InGaZnO4 in the amorphous phase, Zn atom (with a share of the trapped electrons; neighbours O at 2.05, 2.07 and 2.09 Å; nearest metal Ga at 2.49 Å; 3.54 Å from the defect) at an O vacancy (charge 0; the missing O was bonded to 2 Ga and 1 Zn; nearest metals Ga at 2.3 Å, Zn at 2.7 Å, Ga at 3.1 Å, Ga at 3.2 Å and Zn at 3.5 Å) by HSE06 ΔSCF on r²SCAN geometries (remark: not checked against measurements; a learned potential made the glass; includes a lasting rearrangement of the glass) -> core-level Zn 2p binding-energy shift (relative to its element's mean in the defect-free film) 0.05 eV
pristine C54 TiSi2(001), surface Ti atom (bonded to 8 Si, and to Cl and Ta of the adsorbate; level with the adsorbate-free surface's top heavy atom; one of 2 alike) beside reacted TaCl5 (split into Cl4Ta (on Si and Ti) and Cl (on Ti)), adsorbed at an areal density of 0.64/nm² by RPBE ΔSCF on r²SCAN+rVV10 geometries (remark: its lab check passed, but had no case like this; the thin slab distorts; the surface is metastable, as it has a lower form; other products may be lower) -> core-level Ti 2p3/2 binding-energy shift (relative to the substrate's own line) 0.60 eV
Ga2O3 in the amorphous phase, O atom (bonded to 3 Ga; 2.95 Å from the defect) at an O vacancy (charge 0; the missing O was bonded to 3 Ga; nearest metals Ga at 1.4 Å, Ga at 1.5 Å, Ga at 2.3 Å, Ga at 3.2 Å and Ga at 3.6 Å) by r2SCAN (remark: such values missed their lab check; a learned potential made the glass; the sign means little, as η is near 1) -> quadrupole coupling C_Q of ¹⁷O 5.83 MHz, field-gradient asymmetry η 0.90
the gas-phase dissociation TeMeCl → TeCl + CH3 by ωB97M-V//ωB97X-D3(BJ) (remark: not checked against measurements) -> bond dissociation energy at 0 K 2.21 eV